Computed values

RPBE run on Cu substituting for Al at the Σ5 (210)[001] symmetric tilt grain boundary in L1_2-Al3Sc, solute coverage of one atom per 1.12 nm² (remark: not checked against measurements) finished: energy of the solute at its most stable segregation site minus that on a substitutional site in bulk Al3Sc = -0.51 eV